Calculated properties

1. LaAuAl [Imm2]: GGA-PBEsol net magnetization 0.00 μB per atom
2. Pt$_{2}$MnGa [I4/mmm]: GGA-PBE ΔH$_{f}$ -0.52 eV per atom
3. NaBiO$_{2}$ [C2/c]: r2SCANh computed E$_{g}$ (direct) 2.14 eV, crystallographic density D$_{x}$ 7.08 g cm⁻³, signed distance to the hull of all other phases (positive above) -14 meV/atom
4. KClO4 [Pnma]: r2SCAN+rVV10 crystallographic density D$_{x}$ 2.68 g cm⁻³, signed distance to the hull of all other phases (positive above) 6 meV/atom, cohesive energy of the solid 3.07 eV per atom; vs experimental value: density 2.52 g/cm³ (orthorhombic)
5. Cs$_{2}$MgSiSe$_{4}$ [I$\bar{4}$2m]: G0W0@r2SCAN computed E$_{g}$,dir − E$_{g}$ (G0W0, no excitonic effects) 0.00 eV
6. Sc3WO6 [Ia-3]: r²SCAN ΔH$_{f}$ -3.20 eV per atom
7. NaNO$_{3}$ [C2/c]: r²SCAN crystallographic density D$_{x}$ 2.22 g cm⁻³, cohesive energy of the solid 3.85 eV per atom; vs experimental value: NaNO3 (R-3c): cohesive energy 1795.4 kJ/mol, or 3.7216 eV per atom (298 K); NaNO3 (soda nitre, R-3c): density 2.3 g/cm³
8. LaOs$_{3}$Si$_{2}$ [P6/mmm]: r²SCAN crystallographic density D$_{x}$ 12.51 g cm⁻³, signed distance to the hull of all other phases (positive above) 234 meV/atom, cohesive energy of the solid 6.67 eV per atom, total density of states (TDOS) at E$_{F}$ 0.37 per eV per atom
9. Li3Ir [Fm-3m]: r²SCAN net magnetization 0.00 μB per atom
10. Hg$_{3}$Ni$_{2}$Te$_{2}$F$_{6}$ [P$\bar{3}$m1]: r²SCAN maximum local magnetic moment 1.70 μ_B, spontaneous magnetization 0.19 T, min(E$_{non}$-FM) − E$_{FM}$ 0.0 meV per magnetic atom
11. BaPb(OH)$_{6}$ [P3]: r²SCAN crystallographic density D$_{x}$ 4.60 g cm⁻³, signed distance to the hull of all other phases (positive above) 41 meV/atom, cohesive energy of the solid 3.91 eV per atom
12. RbCuHfS$_{3}$ [Cmcm]: GGA-PBE crystallographic density D$_{x}$ 5.11 g cm⁻³, cohesive energy of the solid 4.59 eV per atom
13. SrCd$_{2}$I$_{6}$ [P$\bar{3}$1m]: r2SCAN+rVV10 crystallographic density D$_{x}$ 5.04 g cm⁻³, signed distance to the hull of all other phases (positive above) 25 meV/atom, cohesive energy of the solid 2.58 eV per atom
14. Ca$_{2}$HgAs$_{2}$ [I4/mmm]: r²SCAN computed E$_{g}$ (direct) 1.08 eV
15. Sc$_{3}$VH$_{11}$ [P4/mmm]: r²SCAN crystallographic density D$_{x}$ 3.22 g cm⁻³, signed distance to the hull of all other phases (positive above) 127 meV/atom, cohesive energy of the solid 3.24 eV per atom, total density of states (TDOS) at E$_{F}$ 0.17 per eV per atom
16. K2ZrSiO5 [P4/nmm]: r²SCAN crystallographic density D$_{x}$ 3.40 g cm⁻³, signed distance to the hull of all other phases (positive above) 108 meV/atom, cohesive energy of the solid 5.81 eV per atom